Simulation summary

| Crystal | System | Theory | Remark | Reaction energy from the separated reactants to the adsorbed products, with the surface annealed [eV] |
|---|---|---|---|---|
| amorphous HfO2 with 6.7 OH per nm² | reaction ZnEt2 → ZnEt* + Et* (ZnEt2 = diethylzinc), 1.19 nm² cell | optB88-vdW//r2SCAN+rVV10 | not checked against measurements; one patch of a glass that a learned potential made | -0.53 |